C₂H₅N₅ (space group P2₁/c, #14) by r2SCAN+rVV10 → 2p orbital population per C atom (occupied states) 2.3, centroid of the occupied C 2p PDOS (E_VBM = 0) -6.20 eV, 1s orbital population per H atom (occupied states) 0.5, centroid of the occupied H 1s PDOS (E_VBM = 0) -7.61 eV, 2p orbital population per N atom (occupied states) 3.7, centroid of the occupied N 2p PDOS (E_VBM = 0) -5.04 eV